First-principles data

Task: estimate the PBEsol on r2SCAN geometries result for 1/3[11̄00](0001) slip in SiC (silicon carbide) (space group P6₃mc) (6H polytype, in the glide set, under 2% compressive biaxial strain in the plane) (remark: not checked against measurements).
Answer: unstable stacking energy, atoms relaxed only perpendicular to the fault plane 3253 mJ/m² and γ-surface energy at the full slip vector, atoms relaxed only perpendicular to the slip plane 3.2 mJ/m²